Calculated properties

## Pt2Ge3 in Pnma, (001) surface, 9.3 Å film
DFT (r2SCAN) results
work function: 4.7 eV

## IrPtSi₂ in Pmn2₁, (100) surface, 7.1 Å thin film
DFT-PBE results
work function: 4.9 eV

## CoAsP in P2₁, (100) surface, 5.2 Å thin film
DFT-PBE results
work function: 4.7 eV

## CoNi₂ in P3̄m1, (0001) surface, 6.0 Å thin film
DFT-PBEsol results
work function: 5.0 eV

## molybdenum monophosphide (MoP), thin (101̄0)-oriented layer, ≈8-Å-thick layer
DFT-PBE results
work function: 4.8 eV

## ZrTiGeSi₃ in C2, (100) surface, 4.3 Å thin film
DFT-PBEsol results
work function: 4.1 eV

## TaW in Cmmm, (010) surface, 6.9 Å thin film
DFT-PBE results
work function: 4.8 eV

## YNi, thin (001)-oriented layer, thickness ~11 Å, Al replacing the outermost Ni atoms
DFT (r2SCAN) results
work function: 3.5 eV

## Zr₂Ag in I4/mmm, (001) surface, 17.9 Å thin film
DFT (r2SCAN) results
work function: 3.7 eV

## hafnium(IV) telluride (HfTe₂) in P3̄m1, 2D form, 1L nanosheet
PBE+D3(BJ) results
work function: 4.7 eV

## Ag2PdO2 in Immm, (010) surface, 4.6 Å film
DFT-PBE results
work function: 5.0 eV

## MoWTe₄, 2D form
rSCAN results
work function: 4.6 eV